Calculated properties

Within r2SCAN+D3(BJ), FrLuS2 (space group P63/mmc) is found to have a lowest Γ-point phonon frequency excluding acoustic modes (imaginary reported as negative) of 35.58 cm^-1, a relative permittivity ε_r (electronic contribution, averaged over directions) of 4.920, an orientationally averaged refractive index in the long-wavelength limit of 2.218 and a double refraction (n_e − n_o) of -0.081.
NbP2 (space group C2/m) was studied in PET-OMat-S (machine-learned potential), where its volume per atom equals 16.3 Å³ per atom.
Within PET-MAD-S 1.6 (machine-learned potential), VNb2W3 (space group P4/mmm) is found to have a modulus of rigidity (Hill average) of 65.39 GPa, a modulus of elasticity (Hill average) of 175.3 GPa, a single-crystal elastic constant C11 of 273.4 GPa, a single-crystal elastic constant C12 of 136.6 GPa, a single-crystal elastic constant C13 of 138.7 GPa and a single-crystal elastic constant C33 of 277.0 GPa.
Al5As3Sb2 (space group Imm2) (+3% biaxial strain in the (001) plane, other dimensions held) was studied in DFT-r2SCAN, where its average nearest-neighbor distance equals 2.545 Å, its d_min(Al–first shell) equals 2.511 Å and its longest Al–neighbour distance in the first coordination sphere equals 2.724 Å.
Within DFT-r2SCAN, α-Ti (space group P63/mmc) (under uniaxial strain of -1% in the [11-20] direction) (remark: without LO-TO splitting) is found to have a highest optical phonon frequency at Γ of 169 cm^-1.
Ga2AlPAs2 (space group Imm2) was studied in MGGAC (remark: doubtful), where its conduction-band effective mass equals 0.36 mₑ.
Within DFT-r2SCAN, Ba4As5P7 (space group P1) is found to have a heat of formation of -0.79 eV per atom.
Within DFT-HSE06, CsNaSeF6 (space group P312) (+2% biaxial strain in the (0001) plane, other dimensions held) is found to have a calculated energy gap of 5.73 eV.